DFT results

compound	symmetry	theory	energy above hull (E_hull) [meV/atom]	cohesive energy [eV/atom]	mass per unit volume [g/cm3]	formation energy per atom including spin-orbit coupling [eV/atom]
Br6GeLi2Pb	R3	r2SCAN+rVV10	30	3.08	4.61	-1.119